Calculated properties

Q: What does r2SCAN give for the (100) Nb2CN surface in No. 44 (d_slab = 6.0 Å) (remark: doubtful: it includes the strain energy of another functional's geometry)?
A: The γ_surf is 2.83 J/m2.

Task: estimate the PBEsol result for the (010) WIrO4 surface in No. 65 (d_slab = 10.0 Å).
Answer: γ_surf 1.10 J/m2

Q: What does r2SCAN give for the (100) Ru2GaP surface in No. 4 (d_slab = 14.1 Å)?
A: The γ_surf is 2.13 J/m2.

Task: estimate the LDA result for the (010) ordered W0.2Mo0.8 surface in No. 69 (d_slab = 8.8 Å).
Answer: γ_surf 3.29 J/m2

Task: estimate the PET-OMat-S (machine-learned potential) result for the (100) Si3CGe2 surface in No. 119 (d_slab = 5.5 Å).
Answer: γ_surf 1.00 J/m2

Q: What does PBE give for the (10-10) Zr2CAl MAX phase surface (d_slab = 5.7 Å) (remark: doubtful: it includes the strain energy of another functional's geometry)?
A: The γ_surf is 2.16 J/m2.

Q: What does r2SCAN give for the (010) TaNbO5 surface in No. 8 (d_slab = 5.8 Å) (remark: doubtful: it includes the strain energy of another functional's geometry)?
A: The γ_surf is 0.78 J/m2.

Q: What does r2SCAN give for the (110) surface of AgTaS3 in Cmcm (9.7 Å film)?
A: The γ_surf is 0.85 J/m2.

Task: estimate the PW91 result for the (110) lithia surface in No. 225 (d_slab = 8.2 Å) (remark: doubtful: it includes the strain energy of another functional's geometry).
Answer: γ_surf 0.93 J/m2

Q: What does LDA give for the (010) CdMnZnTe3 surface in No. 44 (d_slab = 8.8 Å) (remark: doubtful: it includes the strain energy of another functional's geometry)?
A: The γ_surf is 0.44 J/m2.

Experiment gives W (Im-3m) a mean surface energy of 2.8 J/m² (crystal-vapor).
Q: What does spline MEAM (force field) give for the (111) beta-wolfram surface (d_slab = 6.9 Å)?
A: The γ_surf is 3.19 J/m2.

Task: estimate the PBEsol result for the (010) Zr4CN surface in No. 65 (d_slab = 7.7 Å).
Answer: γ_surf 2.10 J/m2

Q: What does LDA give for the (100) surface of Mn2Au5 in C2/m (9.0 Å film) (remark: doubtful: it includes the strain energy of another functional's geometry)?
A: The γ_surf is 1.98 J/m2.

Task: estimate the r2SCAN result for the (010) Cs2AuCuO2 surface in No. 12 (d_slab = 11.6 Å).
Answer: γ_surf 0.24 J/m2

Q: What does PET-OMat-S (machine-learned potential) give for the (11-20) C40 tantalum disilicide surface in No. 180 (d_slab = 8.7 Å)?
A: The γ_surf is 2.02 J/m2.

Q: What does LDA give for the (110) zinc-blende ZnS surface (d_slab = 15.1 Å) (remark: doubtful: it includes the strain energy of another functional's geometry)?
A: The γ_surf is 0.66 J/m2.

Q: What does PBE+SOC give for the (001) rock-salt tin monocarbide surface (d_slab = 7.1 Å) (remark: doubtful: it includes the strain energy of another functional's geometry)?
A: The γ_surf is 0.67 J/m2.

Task: estimate the PET-MAD-S 1.6 (machine-learned potential) result for the (110) gamma-titanium monoaluminide surface in No. 123 (d_slab = 10.0 Å).
Answer: γ_surf 1.91 J/m2

Q: What does PBE give for the (100) InGaPAs surface in No. 31 (d_slab = 8.3 Å)?
A: The γ_surf is 0.55 J/m2.

Task: estimate the LDA result for the (100) rutile germanium oxide surface (d_slab = 11.2 Å).
Answer: γ_surf 1.34 J/m2

Q: What does PBE give for the (100) surface of AlB2N3 in Imm2 (4.1 Å film)?
A: The γ_surf is 2.01 J/m2.

Q: What does PBE give for the (110) rock-salt tin monotelluride surface (d_slab = 13.6 Å)?
A: The γ_surf is 0.21 J/m2.

Q: What does r2SCAN give for the (11-20) FeCo2 surface in No. 187 (d_slab = 4.9 Å) (remark: doubtful: it includes the strain energy of another functional's geometry)?
A: The γ_surf is 2.09 J/m2.

Task: estimate the PBE result for the (11-20) surface of TiIn in P-6m2 (7.7 Å film).
Answer: γ_surf 0.99 J/m2